magnesium copper arsenide (Mg2Cu6As5) (I4/mmm) was studied in r2SCAN meta-GGA, where its absorption of a small sphere in water (400 to 700 nm) equals 18 μm²/μm³ and its absorption of a small sphere in water (700 to 1350 nm) equals 8.3 μm²/μm³.
LaYPd (P21/c) was studied in r2SCAN meta-GGA, where its absorption of a small sphere in water (400 to 700 nm) equals 24 μm²/μm³ and its absorption of a small sphere in water (700 to 1350 nm) equals 4.8 μm²/μm³.
GeLa8S4Se3 (R-3m) was studied in r²SCAN+rVV10, where its absorption of a small sphere in water (400 to 700 nm) equals 24 μm²/μm³ and its absorption of a small sphere in water (700 to 1350 nm) equals 21 μm²/μm³.
Within r2SCAN meta-GGA, titanium gallium antimonide (Ti5GaSb2) (I4/mcm) is found to have an absorption of a small sphere in water (400 to 700 nm) of 16 μm²/μm³ and an absorption of a small sphere in water (700 to 1350 nm) of 6.2 μm²/μm³.
Within r2SCAN meta-GGA, CaIr2P (I41/amd) is found to have an absorption of a small sphere in water (400 to 700 nm) of 13 μm²/μm³ and an absorption of a small sphere in water (700 to 1350 nm) of 3.8 μm²/μm³.
La10Sb3Te3 (P-62m) was studied in r²SCAN+rVV10, where its absorption of a small sphere in water (400 to 700 nm) equals 20 μm²/μm³ and its absorption of a small sphere in water (700 to 1350 nm) equals 8.4 μm²/μm³.
Within r2SCAN meta-GGA, the Y-Zn-In compound Y4ZnIn3 (P4/mmm) is found to have an absorption of a small sphere in water (400 to 700 nm) of 14 μm²/μm³ and an absorption of a small sphere in water (700 to 1350 nm) of 3.9 μm²/μm³.
terbium nickel phosphide (TbNi2P2) (I4/mmm) was studied in r2SCAN meta-GGA, where its absorption of a small sphere in water (400 to 700 nm) equals 16 μm²/μm³ and its absorption of a small sphere in water (700 to 1350 nm) equals 6.0 μm²/μm³.
the Zr-Fe-Al compound Zr2Fe2Al (Cmmm) was studied in r2SCAN meta-GGA, where its absorption of a small sphere in water (400 to 700 nm) equals 13 μm²/μm³ and its absorption of a small sphere in water (700 to 1350 nm) equals 4.3 μm²/μm³.
Within r2SCAN meta-GGA, the Mg-Hf-Bi compound Mg14HfBi (P-6m2) is found to have an absorption of a small sphere in water (400 to 700 nm) of 10 μm²/μm³ and an absorption of a small sphere in water (700 to 1350 nm) of 2.8 μm²/μm³.
the Ti-Ni-Ir compound Ti2Ni3Ir3 (Pmmm) was studied in r2SCAN meta-GGA, where its absorption of a small sphere in water (400 to 700 nm) equals 6.8 μm²/μm³ and its absorption of a small sphere in water (700 to 1350 nm) equals 2.9 μm²/μm³.
Within r2SCAN meta-GGA, BaPd5As3 (Cmcm) is found to have an absorption of a small sphere in water (400 to 700 nm) of 22 μm²/μm³ and an absorption of a small sphere in water (700 to 1350 nm) of 5.9 μm²/μm³.
tantalum nickel boride (Ta3Ni20B6) (Fm-3m) was studied in r2SCAN meta-GGA, where its absorption of a small sphere in water (400 to 700 nm) equals 12 μm²/μm³ and its absorption of a small sphere in water (700 to 1350 nm) equals 3.8 μm²/μm³.
YNi4CuSn2 (R-3m) was studied in r2SCAN meta-GGA, where its absorption of a small sphere in water (400 to 700 nm) equals 26 μm²/μm³ and its absorption of a small sphere in water (700 to 1350 nm) equals 5.9 μm²/μm³.
Within r2SCAN meta-GGA, the Sr-Cu-Ga compound SrCu2Ga (R-3m) is found to have an absorption of a small sphere in water (400 to 700 nm) of 41 μm²/μm³ and an absorption of a small sphere in water (700 to 1350 nm) of 3.5 μm²/μm³.
the Ca-Cu-Sn compound CaCu3Sn2 (C2/m) was studied in r2SCAN meta-GGA, where its absorption of a small sphere in water (400 to 700 nm) equals 19 μm²/μm³ and its absorption of a small sphere in water (700 to 1350 nm) equals 6.6 μm²/μm³.